First-principles data

Formula & Case & Functional & Outward z-displacement of CuCl at time 134.57 fs [Å] & Outward z-displacement of CuCl at time 162.53 fs [Å] & Outward z-displacement of CuCl at time 194.78 fs [Å] & Outward z-displacement of CuCl at time 236.71 fs [Å] & Outward z-displacement of CuCl at time 294.49 fs [Å] \\
\hline
Cu(100), with half a layer of Cl in fourfold hollows (c(2×2)) & recoil ejection of CuCl from the surface, CuCl with its shared ligands kicked outward normal to the surface, its Cu bonded to 8 surface Cu and 1 surface Cl atoms, its Cl atoms making 3 bonds to surface Cu, Cu 1.66 Å under the uppermost atom, 1.01 nm², 0 K, one run at 6.222 eV recoil & r2SCAN molecular dynamics & 3.52 & 4.04 & 4.54 & 5.04 & 5.53 \\